the transition state of the gas-phase silylation AlF3 + SiHCl3 → Al(SiCl3)F2 + HF, singlet path
functional: ωB97X-D3(BJ)
absolute value of the imaginary frequency: 288 cm^-1
Al–Cl bond length (additional bond between the reactants): 2.52 Å
MBO(Al–Cl) for the additional bond between reactants 1 and 2: 0.37
overall charge on the first reactant's atoms by Hirshfeld (stockholder) partitioning: -0.16 e

a 3-atom Ti cluster on monolayer MoS2, lowest flat-lying form
functional: r2SCAN+rVV10
minimum Ti–Ti distance within the cluster: 2.67 Å
min. distance to a surface sulfur atom: 2.26 Å
Q_Bader of the cluster: 2.85 e
net Hirshfeld spin moment of the cluster: 0.0 Bohr magnetons
adhesion energy from a single-point free-cluster reference at the supported geometry (positive if bound): 7.30 eV

CH₄ on the silicon-terminated IrSi(011) surface, Miller index referred to axes b < a < c
functional: detailed balance with unit sticking on rev-vdW-DF2
remark: this method missed its lab check on binding energies
log10(k_des/s⁻¹) at 200 °C: 11.2
log10(k_des/s⁻¹) at 300 °C: 11.3
log10(k_des/s⁻¹) at 400 °C: 11.3

glassy Ga₂O₃, Ga atom (bonded to 4 O; 3.23 Å from the defect) at an O vacancy holding two H (charge +2; as one H on metal and a hydroxyl; the missing O was bonded to 3 Ga; nearest metals Ga at 1.8 Å, Ga at 1.9 Å, Ga at 2.4 Å, Ga at 3.1 Å and Ga at 3.5 Å)
functional: r2SCAN
remark: not checked against measurements; a learned potential made the glass; without the cell's charged background, about 0.2 eV higher per unit of positive charge; with the core hole its sign may differ
initial-state gallium 1s core-electron binding energy minus its mean value in the film without defects: 0.00 eV
change in the atom's initial-state Ga 1s binding energy on introducing the defect: 0.04 eV

gas-phase reaction e + RuF₂(CO)₄ → CO⁺ + RuF₂(CO)₃ + 2e
functional: ωB97M-V//ωB97X-D3(BJ)
remark: not checked against measurements
minimum energy thermochemically required for the reaction at 0 K: 15.23 eV

InGaZnO₄ (amorphous, low density, 5.24 g/cm³), O atom (bonded to 2 Ga and 1 Zn; 3.61 Å from the defect) at an O vacancy (charge 0; the missing O was bonded to 1 Ga and 2 Zn; nearest metals Ga at 1.6 Å, Zn at 1.7 Å, Zn at 2.1 Å, Zn at 2.9 Å and Ga at 3.0 Å)
functional: HSE06 on r2SCAN geometries
remark: such values missed their lab check; a learned potential made the glass; includes a lasting rearrangement of the glass
nuclear quadrupole coupling constant C_Q of ¹⁷O: -4.23 MHz

post-reaction complex of the ligand exchange BBr₃ + AlH₃ → BHBr₂ + AlH₂Br in the gas phase, singlet
functional: r2SCAN-D4//ωB97X-D3(BJ)
remark: not checked against measurements
H(298 K) − ΣH(free reactants, 298 K): -224.4 kJ mol⁻¹

Si₂Ti [Fddd], C54 structure, axes b < a < c, in tension along [011], other stresses relaxed
functional: r2SCAN
remark: past the first instability in r2SCAN
stored elastic energy at 12.5% elongation: 168.7 meV per atom
stored elastic energy at 15% elongation: 224.9 meV per atom
stored elastic energy at 17.5% elongation: 282.9 meV per atom
stored elastic energy at 20% elongation: 340.0 meV per atom

amorphous 2:1:1 indium-gallium-zinc oxide, O atom (neighbours Zn at 1.94 Å (which has 4 O), In at 2.07 Å (5 O), In at 2.19 Å (6 O), Ga at 2.32 Å (5 O)), defect-free, quenched sample 1, 1 eV broadening, energy scale calibrated to ZnO's measured peak
functional: LAK with a full core hole on r2SCAN geometries
remark: such values missed their lab check; a learned potential made the glass
leading-edge position of the O K-edge XAS at σ_abs = 0.25 Mb: 531.67 eV
spectral centroid Ec of the oxygen K-edge absorption in the range 528 to 548 eV: 538.41 eV
O K-edge XANES peak energy (peak 1 of 3): 533.9 eV
O K-edge absorption peak energy (2nd of 3 peaks): 537.8 eV
O K-edge photoabsorption peak location (no. 3 of 3): 540.5 eV

otherwise H-passivated Si(001)-2×1 surface with non-rebonded SB steps, reaction SiH2CH3* + H* → SiH2* + CH4(g) (elimination from an adsorbed fragment; the group's CH3 leaves with the other site's H) at two neighbouring atoms of a step's edge (Si-SiH2CH3 and Si-H), 4.73 nm² cell
functional: RPBE//r2SCAN+rVV10
remark: not checked against measurements
energy barrier: 2.87 eV

Al₂Lu [Fd3̄m], antisite–interstitial pair (Lu_Al + Al_i), lowest such form found
functional: r2SCAN + dilute-defect thermodynamics with r2SCAN vibrations
remark: not checked against measurements
lg cd at thermal equilibrium, 400 °C, stoichiometric material, cd per lattice site: -33.5
base-10 logarithm of the equilibrium number of defects per lattice site at 400 °C in off-stoichiometric material with 0.2 at.% excess aluminum: -39.4
base-10 logarithm of the equilibrium number of defects per lattice site at 400 °C in off-stoichiometric material with 0.2 at.% excess lutetium: -27.5

gas-phase reaction Hf(CH3O)3Cp + Si(NH2)4 → Hf(CH3O)2(NH2)Cp + Si(NH2)3(OCH3), second reactant: a molecular model of an amino group; surface modeled: silicon nitride
functional: r2SCAN-D4//ωB97X-D3(BJ)
remark: not checked against measurements
ΔH_rxn at 298 K: 24.0 kJ mol⁻¹

Cu(111) (clean surface), reaction Hf(NMe2)4 → Hf(NMe2)3* + NMe2* (Hf(NMe2)4 = tetrakis(dimethylamido)hafnium) at a full inhibitor layer of iodoethane (bound by EtI → C2H5* + I*; 2.7 per nm²), less one molecule per cell,, 1.48 nm² cell
functional: r2SCAN+rVV10
remark: the inhibitors move aside, over an unknown barrier
Bader partial charge on the reacting Hf atom in the transition-state structure: 2.28 e
Bader partial charge on the reacting N atom in the transition-state structure: -1.15 e

single Mo dopant replacing a host atom 2.2 Å under the Rh(111) surface
functional: BEEF-vdW on rescaled rev-vdW-DF2 geometries
remark: the same calculation in rev-vdW-DF2 missed its lab check on pure metals
substitutional energy of Mo at the Rh site (μ_Mo and μ_Rh from the pure solids): -1.39 eV
segregation energy ΔE_seg referenced to a like site 4.3 Å beneath the surface (negative values favour this site): -0.42 eV

anatase-type TiO₂ with Sn occupying 2 of the Ti sites in 8 formula units, one quasi-random cell, stress-free
functional: r2SCAN+rVV10
remark: this method missed its lab check; these methods wrongly put other TiO2 phases below rutile
energy relative to rutile: 53.0 meV per formula unit

amorphous 4:2:3 indium-gallium-zinc oxide, O atom (bonded to 2 In and 1 Zn; 3.13 Å from the defect) at an O vacancy (charge 0; the missing O was bonded to 1 In, 1 Ga and 1 Zn; nearest metals Ga at 1.5 Å, In at 1.7 Å, Zn at 2.3 Å, In at 3.2 Å and Zn at 3.4 Å)
functional: r2SCAN
remark: such values missed their lab check; a learned potential made the glass
nuclear quadrupole coupling constant C_Q of ¹⁷O: 4.77 MHz
EFG asymmetry parameter η: 0.61